Simulation summary

| formula | symmetry | system | theory | remark | result |
|---|---|---|---|---|---|
| Rh6Cu3SnSi2 | Immm | - | PET-OMat-S (machine-learned potential) | - | Hill shear modulus 73.24 GPa; Hill-averaged Young's modulus 196.0 GPa; frequency of the highest optical mode at Γ in the computed cell 278.9 1/cm; E_mix (ref. Rh2CuSi and Rh2CuSn, both Fm-3m) 6.300 meV/atom; Poisson's ratio from the Hill-averaged bulk and shear moduli 0.338; vL (polycrystal) 5.454 km s⁻¹ |
| Ba6Se3TeS2 | C2/m | - | MS2 | doubtful: it includes the strain energy of another functional's geometry | E_form -2.17 eV per atom |
| Ba6ZrSe8 | Fm-3m | - | DFT-r2SCAN | - | average electron effective mass 0.66 m₀ |
| Ge3Si | P-4m2 | at 8 GPa | DFT-PBEsol | - | calculated band gap 0.28 eV |